ordered GaP₀.₅As₀.₂₅Sb₀.₂₅ (space group #25)
functional: PET-MAD-S 1.6 (machine-learned potential)
min. optical phonon freq. at Γ (imag. as negative): 64.39 cm^-1
lattice thermal conductivity at 300 K, averaged over x, y and z: 26.12 W m-1 K-1
average lattice thermal conductivity of the isotopically pure crystal at 300 K: 26.74 W m-1 K-1

La2Sc2Ge2N (space group I4/mmm)
functional: PBEsol
min. optical phonon freq. at Γ (imag. as negative): 86.29 cm^-1
phonon contribution to the basal-plane electrical resistivity at 300 K: 109.0 uOhm cm
phonon contribution to the c-axis resistivity at 300 K: 103.8 uOhm cm
electron-phonon coupling strength λ: 0.371
electron mean free path λ (300 K): 2.362 nm

ordered SnS₀.₂₅Se₀.₇₅ (space group #166), uniaxial [1-100] strain of -2.4%
functional: PBEsol
min. optical phonon freq. at Γ (imag. as negative): 34.51 cm^-1

Sn₃Si₂Ge (space group #44), (001) plane strained biaxially by -1.5%, remaining dimensions unchanged
functional: PBE0-1/3
min. optical phonon freq. at Γ (imag. as negative): 67.69 cm^-1

B2 CoGa (space group #221), +6.75% shear, axes [001] and [110]
functional: HSE06
min. optical phonon freq. at Γ (imag. as negative): 199.0 cm^-1

zinc-blende GaAs (space group F-43m), +4.5% shear strain between [001] and [110]
functional: HSE06
min. optical phonon freq. at Γ (imag. as negative): 260.5 cm^-1

Ge2SSe2Te (space group P3m1)
functional: r²SCAN+rVV10
min. optical phonon freq. at Γ (imag. as negative): 21.58 cm^-1

Ta₃Se (space group #223)
functional: r2SCAN
min. optical phonon freq. at Γ (imag. as negative): 81.47 cm^-1